formula & symmetry & case & method & remark & result \\
\hline
Sn diffusion along the (10$\bar{1}$1)[1$\bar{2}$10] symmetric tilt grain boundary in hcp Ru & - & - & PBEsol & the same calculation in r2SCAN missed its lab check & energy difference between substitutional Sn and the most stable state of Sn there 0.00 eV; energy of the Sn_Ru–V_Ru pair relative to the most stable Sn state there 1.38 eV \\
an adatom of W on free-standing monolayer WS2 (2H) under 4% biaxial tension & - & - & HSE06 & the adatom has sunk in, nearly as a split interstitial; the same atoms are lower as another defect; such values missed their lab check & trap level E$_t$ − E$_v$ (0/−1) 1.46 eV; trap depth E$_c$ − E$_t$ (0/−1) -0.08 eV; ε(0/-1) − E$_{vac}$ -4.43 eV \\
trimethylsilylated α-cristobalite SiO$_2$(101) (2.4 OSiMe3/nm², 2.4 OH/nm²) & - & C atom (in a molecule with no bond to the surface; bonded to H and 2 C; one of 5 alike) of intact adsorbed SiPh(OMe)3, adsorbate coverage of 0.61 per nm² & r2SCAN on r2SCAN+rVV10 geometries & one of several forms of this termination & Bader charge on C in the ground state 0.05 e; Q$_{Bader}$ of C (final state, incl. core-hole charge) -1.22 e; Bader electron gain ΔN of the adsorbate in response to core ionization (overestimates the transferred charge) 0.04; range of initial-state C 1s core-level shifts among like atoms (max − min) 0.14 eV \\
NbN (niobium(III) nitride) & P$\bar{6}$m2, hexagonal & tantalum atom occupying a niobium lattice site (Ta$_\text{Nb}$) & r2SCAN & not checked against measurements & defect formation energy of dissolved Ta, chemical potentials fixed by bulk Ta and bulk Nb -0.02 eV \\
VN (vanadium(III) nitride) & P$\bar{6}$m2, hexagonal & vacancy-mediated cadmium diffusion, substituting for V, as a complex with a vacant V site & PBEsol on r2SCAN geometries & the same calculation in r2SCAN missed its lab check; a structure wasn't relaxed in its final electronic state & activation energy for diffusion with a frozen-in vacancy concentration 2.18 eV \\
4H-carborundum & P6$_3$mc, hexagonal & pair made of a boron atom occupying a carbon lattice site and silicon on the carbon site (B$_\text{C}$–Si$_\text{C}$), 4H polytype, charge 0, spin 1/2, on the quasi-cubic site of C and the quasi-cubic site of C, about C1 symmetry, nucleus: Si with 3 C at 1.87 to 1.88 Å and 1 Si at 2.20 Å, 4.91 Å from the atom with the most spin & HSE06 & - & Voronoi atomic spin population ρ 0.061 electrons; s-projected spin magnetization within the atom's PAW sphere 0.004 electrons; integrated p spin density inside the atomic PAW sphere 0.026 electrons; integrated d spin density inside the atomic PAW sphere 0.006 electrons \\
Si2N2O & Cmc21 & Al on Si's site next to B on Si's site, in its lowest form at each charge & r2SCAN & the supercell may bias an open shell's anisotropy; not checked against measurements & slope of defect formation energy vs. (001) biaxial tensile strain, charge state -1, Fermi level at VBM 11 meV/%; strain coefficient of the formation energy for uniaxial stress along [100], tension positive, charge state q = -1, E$_F$ = VBM -15 meV/% \\
single Zr adatom at a type-A step edge (square microfacet) of Ag(111) & - & - & transition-state theory on RPBE with r2SCAN+rVV10's prefactor & the same calculation in r2SCAN+rVV10 missed its lab check on barriers; the adatom is metastable, as it's lower once it enters or rearranges the surface; functionals disagree on its spin; the prefactor is assumed, and may be tenfold off; only a scale, as the barrier is under 3 kT & step-down rate per path via exchange with a step-edge atom at 25 °C 1.4e+12 s⁻¹; step-down rate per path via exchange with a step-edge atom at 100 °C 1.4e+12 s⁻¹; step-down rate per path via exchange with a step-edge atom at 250 °C 1.4e+12 s⁻¹; step-down rate per path via exchange with a step-edge atom at 400 °C 1.5e+12 s⁻¹ \\
clean Si(001)-2×1 terminated by a monolayer of Ge & - & reaction Sn (second layer) + Ge (top layer) → Sn (top layer) + Ge (second layer) (direct exchange between the top two layers; the two bonded atoms swap places directly, with no adatom or vacancy to help), surface cell area 2.36 nm² & RPBE//r2SCAN+rVV10 & not checked against measurements; a bare dimer is flat rather than buckled in some state; may be too high, as neighbouring dimers tilt alike at a saddle & forward activation energy, maximum minimum-to-transition-state rise 1.08 eV; ΔE‡_rev, largest rise from a minimum to a saddle 1.34 eV \\
In-Ga-Zn oxide (amorphous, 2:3:1 metal atomic ratio) & - & O atom (neighbours Zn at 1.97 Å (which has 4 O), Zn at 2.05 Å (6 O), In at 2.08 Å (6 O), In at 2.09 Å (5 O)), quenched, defect-free, sample ID 1, 1 eV broadening applied, energy calibrant: measured ZnO peak & r2SCAN with half a core hole & not checked against measurements; a learned potential made the glass & X-ray absorption cross-section σ at O K-edge peak 1 of 3 1.13 Mb; O K-edge absorption cross section at the 2nd of 3 peaks 1.09 Mb; O K-edge absorption cross section at the 3rd of 3 peaks 0.40 Mb \\
bare monoclinic ZrO$_2$($\bar{1}$11) & - & reaction Zr(NMe2)4 → Zr(NMe2)3* + NMe2* (dissociative adsorption), 1.33 nm² surface cell & r2SCAN+rVV10 & other bonds change too & final length of the Zr-O bond formed in the reaction 2.15 angstrom; final length of the N-Zr bond formed in the reaction 2.09 angstrom \\
3-atom Ti cluster on bare β-Si$_3$N$_4$(0001) & - & lowest-energy motif found, surface reactions not excluded & r2SCAN+rVV10 & this method missed its lab check; may include a change of the surface itself; it reacts with the surface, and a lower structure may well be missing; the surface is metastable, as it has a lower form & energy gain per atom on clustering of isolated adatoms (positive if clustering is favorable) -0.37 eV; formation energy per metal atom (reference: bulk metal) -1.94 eV; per-atom atomisation energy of the adsorbed cluster into gas-phase atoms, leaving the clean slab 6.81 eV \\
Si(100)-(2×1), with one H on each dimer atom & - & band of the rock of CH3 bonded to N (mixed with the antisymmetric N-C stretch of CH3 bonded to N; the 3rd highest in wavenumber of 3 such; 2 modes per cell) at the reacting site after the step Si-H* + Mo(NtBu)2(NMe2)2 → Si-Mo(NtBu)2(NMe2)* + HNMe2, 1.2 nm² cell & rev-vdW-DF2 & the product may have lower forms & intensity-weighted average harmonic wavenumber 1032 cm^-1 \\
monoclinic hafnium(IV) oxide & P2$_1$/c, monoclinic & pair made of a lutetium atom occupying a hafnium lattice site and a titanium atom occupying a hafnium lattice site (Lu$_\text{Hf}$–Ti$_\text{Hf}$), charge +2, spin 3/2, about C1 symmetry, nucleus: O with 2 Hf at 2.17 to 2.19 Å, 1 Ti at 2.21 Å and 2 O at 2.47 to 2.48 Å, 2.47 Å from the atom with the most spin & HSE06 & - & Fermi contact hyperfine coupling a$_{iso}$ of ¹⁷O -15.3 MHz; ¹⁷O dipolar hyperfine coupling T (A∥ = a$_{iso}$ + 2T) -39.8 MHz; ¹⁷O quadrupolar coupling constant C$_Q$ -13.6 MHz; asymmetry parameter of the electric-field-gradient (EFG) tensor 0.08; Voronoi atomic spin population ρ 0.801 electrons; s-projected spin magnetization within the atom's PAW sphere 0.012 electrons \\
fluorinated bixbyite Y2O3(111), with 3.1 bridging F per nm² & - & surface O atom (bonded to H and 3 Y; 0.5 Å below the adsorbate-free surface's top heavy atom) beside reacted EtSH (split into C2H5S (on Y) and H (on O)), coverage 0.52 per nm² & PBEsol ΔSCF on r2SCAN+rVV10 geometries & its lab check passed, but had no case like this; other products may be lower & O 1s binding energy (referenced to the vacuum level of the adsorbate-free surface, calibrated to one measured line) 536.77 eV; binding energy offset of the oxygen 1s photoemission peak from the substrate's own peak 2.55 eV \\
zircon-type hafnium(IV) silicate & - & copper in an interstitial position (Cu$_\text{i}$) & DD-RSH-CAM & a lower state may be missing; the carriers may be the host's own; a further charge may be stable; this method missed its lab check & lowest thermodynamically stable charge state -1 e \\